Calculated properties

| formula | case | theory | remark | result |
|---|---|---|---|---|
| tetragonal (P42/nmc) ZrO2 co-doped with 3.12 at.% Mg and 3.12 at.% Mo (cation basis) | fully relaxed, single Zr30MgMoO64 SQS | DFT (r2SCAN) | the same calculation in r2SCAN+rVV10 missed its lab check | mean strain-clamped static permittivity, electronic plus ionic 49.3; smallest principal value of εr^S (static) 19.4; middle principal static relative permittivity at fixed strain 61.9; maximum principal value of the clamped static dielectric tensor (constant strain) 66.7 |
| aqueous equilibrium [Ir(OH)5(H2O)]²⁻ ⇌ [Ir(OH)6]³⁻ + H⁺ | - | PBE0-D3(BJ)/SMD//B3LYP-D4 with no outer waters and a literature proton hydration energy | the same calculation in ωB97M-V/SMD missed its lab check; the method's mean absolute error on like measurements is 4.1 log units | acid dissociation constant (pKa) at 25 °C 18.7 |
| amorphous indium gallium zinc oxide with an atomic ratio of In:Ga:Zn = 1:4:1 | O atom (bonded to 1 In, 1 Ga and 1 Zn; 3.64 Å from the defect) at interstitial H (charge +1; as a hydroxyl; nearest metals Ga at 2.4 Å, Ga at 2.6 Å, In at 2.6 Å, Ga at 2.8 Å and Ga at 2.9 Å) | DFT (r2SCAN) | such values missed their lab check; a learned potential made the glass; includes a lasting rearrangement of the glass | ¹⁷O quadrupole coupling constant (C_Q) 3.83 MHz; electric-field-gradient (EFG) asymmetry η 0.64 |
| the aqueous conversion of [Y(NH3)(H2O)7]³⁺ (square antiprismatic, singlet) to [Y(NH3)(H2O)6]³⁺ (capped trigonal prismatic, singlet) | balanced by liquid water | PBE0-D3(BJ)/SMD//B3LYP-D4 with no outer waters | not checked against measurements | standard Gibbs energy change at 25 °C 6.4 kJ/mol |
| W(CO)6/β-Si3N4(0001) with 6.0 F nm⁻² and 6.0 NH nm⁻² | undissociated, 0.67 molecules/nm² | r2SCAN+rVV10 | not checked against measurements | ΔE_ads (negative means binding) -0.55 eV |
| Ir(111) with adsorbed NH3 | - | detailed balance with unit sticking on rev-vdW-DF2 | this method missed its lab check on binding energies | log10 k_des (s⁻¹) at 200 °C 2.8; log10 k_des (s⁻¹) at 300 °C 4.9; log10 k_des (s⁻¹) at 400 °C 6.4 |
| InGaZnO4 (amorphous, quench rate = 270 K/ps) | O atom (bonded to 2 In, 1 Ga and 1 Zn; 3.98 Å from the defect) at interstitial H (charge -1; as H on metal; nearest metals In at 1.8 Å, In at 1.9 Å, In at 2.6 Å, Zn at 3.2 Å and In at 3.6 Å) | DFT (r2SCAN) | not checked against measurements; a learned potential made the glass; usually not the lowest form at this charge; without the cell's charged background, about 0.2 eV higher per unit of positive charge; with the core hole its sign may differ | O 1s binding energy shift without final-state effects, relative to the O average in the defect-free film 0.89 eV; initial-state O 1s core-level binding energy shift relative to the same atom in the defect-free structure -0.03 eV |
| bicrystal of bcc Mo with interstitial O at the asymmetric Σ33 33.6° boundary (-2 -13 5)∥(-3 -3 2) | stability rank 3 (of 90 sites, from the most stable down) by ML interatomic potential, 0.72 solute atoms per nm² of area | PBEsol + Landauer transport | the same calculation in r2SCAN missed its lab check on pure metals' clean boundaries | increase in resistance-area product over the clean boundary 0.047 fΩ m²; RA 0.860 fΩ m²; R̄ (incident from (-2 -13 5) grain) 52.3 %; R̄ (incident from (-3 -3 2) grain) 51.5 %; conductance per area from the Landauer formula 0.6036 ×10¹⁵ S/m² |